First-principles data

formula & system & functional & remark & thermochemical threshold at 0 K [eV] \\
\hline
dissociative attachment process e + HfCl(OH)$_{3}$ → Cl + Hf(OH)$_{3}$⁻ in the gas phase & - & r²SCAN-D4//ωB97X-D3(BJ) & not checked against measurements & 5.02 \\
reaction GaBr$_{3}$(CO)(g) + e⁻ → GaBr$_{2}$(CO)⁻(g, weakly bound fragment complex) + Br(g) & - & B2GP-PLYP-D3(BJ)//ωB97X-D3(BJ) & not checked against measurements & 0.60 \\
gas-phase dissociative ionization e⁻ + AlCl2(StBu) → AlCl(StBu) + Cl⁺ + 2 e⁻ & - & ωB97M-V//ωB97X-D3(BJ) & not checked against measurements & 18.06 \\
the gas-phase dissociative electron attachment e⁻ + TiCl2(OEt) → TiCl2 + OEt⁻ & - & ωB97M-V//ωB97X-D3(BJ) & not checked against measurements & 2.86 \\
gas-phase NCO⁺ formation via e⁻ + NbCl$_{4}$(NCO) → NbCl$_{4}$ + NCO⁺ + 2e⁻ & - & ωB97M-V//ωB97X-D3(BJ) & not checked against measurements & 14.64 \\
the gas-phase dissociative ionization e⁻ + n-C3F7I → C2F5⁺ + CF2I + 2 e⁻ & parent molecule: heptafluoro-1-iodopropane & ωB97M-V//ωB97X-D3(BJ) & - & 12.88 \\
gas-phase dissociative electron attachment e⁻ + ZrCpH → ZrH + Cp⁻ & - & ωB97M-V//ωB97X-D3(BJ) & not checked against measurements; a ground state's spin is unsure & 2.95 \\
the gas-phase dissociative electron attachment e⁻ + W(NtBu)2(NMe2) → W(NtBu)(NMe2) + NtBu⁻ & - & B2GP-PLYP-D3(BJ)//ωB97X-D3(BJ) & not checked against measurements; a ground state's spin is unsure & 5.98 \\
formation of the ClO⁺/Cl⁻ ion pair in electron collisions with free Cl$_{2}$O molecules & - & r²SCAN-D4//ωB97X-D3(BJ) & not checked against measurements & 8.43 \\
gas-phase dissociative electron attachment e⁻ + Hf(OMe)3(SMe) → Hf(OMe)3⁻ + SMe & - & PBE0-D3(BJ)//ωB97X-D3(BJ) & not checked against measurements & 3.50 \\
the gas-phase dissociative electron attachment e⁻ + CH3CHF2 → CHF2 + CH3⁻ & parent molecule: 1,1-difluoroethane & ωB97M-V//ωB97X-D3(BJ) & not checked against measurements & 4.09 \\
gas-phase dissociative electron attachment e⁻ + InH2(OEt) → InH2 + OEt⁻ & - & PBE0-D3(BJ)//ωB97X-D3(BJ) & not checked against measurements & 1.65 \\